ωB97X-D3(BJ) run on gas-phase reaction BBr2OH + H2O → BBr(OH)2 + HBr finished: reaction entropy at 298 K and 1 bar = -15.2 J/(mol K), zero-point contribution to the reaction enthalpy = -2.2 kJ/mol
ωB97X-D3(BJ) run on the gas-phase oxidative addition MoBr4 + CH3CH2I → Mo(C2H5)Br4I finished: reaction entropy at 298 K and 1 bar = -194.1 J/(mol K), zero-point contribution to the reaction enthalpy = 3.5 kJ/mol
ωB97X-D3(BJ) run on gas-phase reaction PtClF(CO)2 + HF → PtF2(CO)2 + HCl finished: reaction entropy at 298 K and 1 bar = -3.2 J/(mol K), zero-point contribution to the reaction enthalpy = -3.8 kJ/mol
ωB97X-D3(BJ) run on the gas-phase oxidative addition Rh(CH2CHCH2)(CO)2 + GeH4 → RhH(CH2CHCH2)(GeH3)(CO)2 (remark: a species has a lower, rearranged form) finished: reaction entropy at 298 K and 1 bar = -143.9 J/(mol K), zero-point contribution to the reaction enthalpy = 8.7 kJ/mol
ωB97X-D3(BJ) run on insertion channel of the gas-phase SiF2 + SiCl(CH3)3 reaction leading to CH3SiCl(CH3)SiF2CH3 finished: reaction entropy at 298 K and 1 bar = -148.5 J/(mol K), zero-point contribution to the reaction enthalpy = 6.6 kJ/mol
ωB97X-D3(BJ) run on the gas-phase ligand exchange ZrHF3 + BH3 → ZrH2F2 + BH2F finished: reaction entropy at 298 K and 1 bar = 15.0 J/(mol K), zero-point contribution to the reaction enthalpy = 0.1 kJ/mol
ωB97X-D3(BJ) run on the gas-phase oxidative addition NbHCp2 + N2H4 → NbH(NH2)2Cp2 finished: reaction entropy at 298 K and 1 bar = -184.2 J/(mol K), zero-point contribution to the reaction enthalpy = 7.0 kJ/mol
ωB97X-D3(BJ) run on gas-phase reaction SiHCl2CH3 + HCl → SiHCl3 + CH4 finished: reaction entropy at 298 K and 1 bar = -15.2 J/(mol K), zero-point contribution to the reaction enthalpy = 7.4 kJ/mol
PBE0-D3(BJ) run on gas-phase reaction LaCp2(SiMe3) → LaCp2 + SiMe3 (remark: not checked against measurements) finished: reaction entropy at 298 K and 1 bar = 191 J/(mol K)
ωB97X-D3(BJ) run on gas-phase reaction of Mo(N(CH3)2)4 with SiH2Cl2 to form Mo(N(CH3)2)3(SiHCl2) and HN(CH3)2 finished: reaction entropy at 298 K and 1 bar = 25.9 J/(mol K), zero-point contribution to the reaction enthalpy = 8.3 kJ/mol
ωB97X-D3(BJ) run on formation of GeH3 and HF from GeH4 and a free F atom via gas-phase abstraction finished: reaction entropy at 298 K and 1 bar = 27.6 J/(mol K), zero-point contribution to the reaction enthalpy = -1.0 kJ/mol
ωB97X-D3(BJ) run on gas-phase reaction Mo(CO)5 + Si(OH)3(Si(OH)3) → Mo(Si(OH)3)2(CO)5, second reactant: a molecular model of an oxygen vacancy, which is an Si-Si bond; surface modeled: silica finished: reaction entropy at 298 K and 1 bar = -218.0 J/(mol K), zero-point contribution to the reaction enthalpy = 10.7 kJ/mol
ωB97X-D3(BJ) run on protonolysis reaction ZrF4 + CH3CH(CH3)OH → Zr(CH3CH(CH3)O)F3 + HF in the gas phase finished: reaction entropy at 298 K and 1 bar = -9.9 J/(mol K), zero-point contribution to the reaction enthalpy = -7.2 kJ/mol
ωB97X-D3(BJ) run on gas-phase reaction Co(acac)2 + Cl → Co(CH3C(O)CHC(CH2)O)(acac) + HCl, acac: acetylacetonate finished: reaction entropy at 298 K and 1 bar = 25.4 J/(mol K), zero-point contribution to the reaction enthalpy = -16.9 kJ/mol
ωB97X-D3(BJ) run on gas-phase reaction SiHCl2OCH3 + CH3OH → SiCl2(OCH3)2 + H2 finished: reaction entropy at 298 K and 1 bar = -53.1 J/(mol K), zero-point contribution to the reaction enthalpy = -18.2 kJ/mol
ωB97X-D3(BJ) run on the gas-phase protolysis Ni(acac)2 + HCOOH → Ni(HCOO)(acac) + Hacac, Hacac: acetylacetone (enol), acac: acetylacetonate (remark: a ground state's spin is unsure) finished: reaction entropy at 298 K and 1 bar = 18.3 J/(mol K), zero-point contribution to the reaction enthalpy = 0.3 kJ/mol